DFT results

We ran DFT (PBEsol) on InPdAu$_2$ [P3m1] and found that its density ρ is 14.60 g/cc, its average nearest-neighbour interatomic distance is 2.768 Å, its unit-cell parameter a is 3.030 Å, its c-axis length is 8.799 Å and its mean distance between the palladium site and the 12 closest atoms is 2.891 Å.
As measured, Mo (Im-3m) has a density of 10.2 g/cm³ (cubic) and a = 3.15 Å. We ran DFT (PBEsol) on molybdenum [Im$\bar{3}$m] and found that its density ρ is 10.38 g/cc, its average nearest-neighbour interatomic distance is 2.712 Å, its unit-cell parameter a is 3.132 Å and its mean distance between the molybdenum site and the 8 closest atoms is 2.712 Å.
We ran DFT (PBEsol) on Mo$_2$WRu [Fm$\bar{3}$m] and found that its density ρ is 13.17 g/cc, its average nearest-neighbour interatomic distance is 2.693 Å, its unit-cell parameter a is 6.218 Å and its mean distance between the ruthenium site and the 8 closest atoms is 2.693 Å.
We ran DFT (PBEsol) on LaZn [Pm-3m] (-1% biaxial strain in the (110) plane) and found that its density ρ is 6.849 g/cc, its average nearest-neighbour interatomic distance is 3.163 Å, its minimum distance from Zn to its nearest neighbors is 3.163 Å, its longest center-to-vertex distance in the Zn coordination polyhedron is 3.198 Å and its ε$_{zz}$ (z normal to the (110) plane) is 0.634 %.
We ran DFT (PBEsol) on Bi$_3$Mg$_6$Sb [Cm] and found that its density ρ is 5.484 g/cc, its average nearest-neighbour interatomic distance is 2.920 Å, its unit-cell parameter a is 16.64 Å, its cell length b is 4.637 Å, its c-axis length is 8.000 Å and its cell angle beta (conventional cell) is 118.7 degrees.
When Ag (Fm-3m) is measured, the density is 10.5 g/cm³ (pure) and a = 4.08 Å (cubic, 300 K). We ran DFT (PBEsol) on Ag [Fm-3m] and found that its density ρ is 10.77 g/cc, its average nearest-neighbour interatomic distance is 2.866 Å, its unit-cell parameter a is 4.053 Å and its mean distance between the silver site and the 12 closest atoms is 2.866 Å.
When potassium hexafluororuthenate(V) [R$\bar{3}$m] is calculated with DFT (PBEsol), the density ρ is 3.484 g/cc, the average nearest-neighbour interatomic distance is 1.995 Å, the unit-cell parameter a is 7.556 Å, the c-axis length is 7.350 Å and the mean distance between the ruthenium site and the 6 closest atoms is 1.872 Å.
We ran r2SCAN meta-GGA on GaCaO [P4/nmm] and found that its density ρ is 4.228 g/cc, its average nearest-neighbour interatomic distance is 2.442 Å, its unit-cell parameter a is 3.332 Å, its c-axis length is 8.901 Å and its average first-shell bond length around the O site is 2.354 Å.
We ran DFT (PBEsol) on half-Heusler PtHfGe [F$\bar{4}$3m] (-1% biaxial strain in the (110) plane) and found that its density ρ is 13.12 g/cc, its average nearest-neighbour interatomic distance is 2.626 Å, its minimum distance from Hf to its nearest neighbors is 2.630 Å, its longest center-to-vertex distance in the Hf coordination polyhedron is 2.644 Å and its ε$_{zz}$ (z normal to the (110) plane) is 0.880 %.
We ran DFT (PBEsol) on Al$_3$Sr$_2$BaSi$_3$H$_3$ [R3] and found that its density ρ is 3.492 g/cc, its average nearest-neighbour interatomic distance is 2.122 Å, its unit-cell parameter a is 7.337 Å, its c-axis length is 14.71 Å, its average bond length from Sr to its 3 closest atoms is 2.460 Å and its average bond length from Ba to its 3 closest atoms is 2.573 Å.
When NbZrCN [I4$_1$md] is calculated with DFT (PBEsol), the density ρ is 7.599 g/cc, the average nearest-neighbour interatomic distance is 2.221 Å, the unit-cell parameter a is 4.506 Å, the c-axis length is 9.047 Å and the mean distance between the zirconium site and the 6 closest atoms is 2.260 Å.
We ran DFT (PBEsol) on IrPt [P4/mmm] and found that its density ρ is 22.16 g/cc, its average nearest-neighbour interatomic distance is 2.734 Å, its average bond length from Pt to its 12 closest atoms is 2.738 Å and its average bond length from Ir to its 12 closest atoms is 2.738 Å.